Compound; Space group; Case; Method; Calculated band gap [eV]; experiment
CCdSc3; Pm-3m; -; SCAN; 0.00; -
GaSb; -; (110) surface slab, ≈13 Å thick, Sb → As substitution at the outermost Sb sites; HSE06@PBE; 0.81; -
ClO3Rb; R3m; -; DFT (LDA); 5.18; -
(0 0 1) B1 MgSe surface; -; d_slab = 8.2 Å; HSE06@PBE; 2.75; bulk MgSe (zinc blende, F-43m): band gap 4.05 eV (300 K)